## initially bare TiN(100), with N replaced by 2 O at 5.6 per nm², recoil ejection of TiO from the surface, 13.95 eV recoil along the outward surface normal applied to TiO as a unit, bridging ligands included, 3 Ti-N, 2 Ti-O and 1 O-Ti surface bonds, Ti 1.77 Å beneath the topmost atom, 0.71 nm² supercell, T = 0 K, single MD trajectory
r2SCAN molecular dynamics results
rise of the TiO (at 8.33 fs): 0.53 Å
rise of the TiO (at 17.35 fs): 1.06 Å
rise of the TiO (at 27.28 fs): 1.57 Å
rise of the TiO (at 38.16 fs): 2.07 Å
rise of the TiO (at 49.65 fs): 2.54 Å
rise of the TiO (at 62.89 fs): 3.05 Å